At the DFT-r2SCAN level, Hf1 Ni2 Si2 Ti1 (R3m, #160) (-0.5% equibiaxial strain in (0001)) shows a calculated smallest valence-to-conduction band gap at the same k-point of 1.201 eV.

At the MACE-MPA-0 (machine-learned potential) level, Fe1 Mn1 V1 Zn1 (F4̄3m, #216) shows a B0 of 144 GPa.

According to TPSS, Zr3NbAl2C2 (P-3m1) (P-3m1 order with 0% unlike pairs) has a N(E) within ~0.4 eV of EF of 0.411 states/eV per atom.

At the mBJ level, Ca1 Mg1 O6 Sn2 (Pmn2₁, #31) shows a calculated Eg of 3.84 eV.

According to PET-OMAD-S (machine-learned potential), Pb4 Se2 Sn1 Te3 (Imm2, #44) has an E_form of -0.40 eV/atom.

At the BEEF-vdW level, Cr1 Hg1 Ru2 Zn1 (Pmmn, #59) shows a N(E) within ~0.4 eV of EF of 0.869 states/eV per atom.

At the DFT-r2SCAN level, Ag1 Ba1 Bi1 Pd1 Sb1 (Pma2, #28) (at p = 4.5 GPa) shows a cell parameter a of 6.746 Å, a lattice parameter b of 11.03 Å, a lattice parameter c of 6.763 Å, a theoretical density of 9.004 g cm⁻³, an average nearest-neighbor distance of 2.875 Å and a shortest Pd nearest-neighbour distance of 2.609 Å.

At the PET-OMat-S (machine-learned potential) level, Cr2 N5 Ti1 W2 (P3m1, #156) (biaxially strained by +2% in the (0001) plane, cell otherwise fixed) shows a ΔE vs. the undeformed cell of 14.04 meV atom⁻¹ and an average in-plane stress (tensile positive) of 11.34 GPa.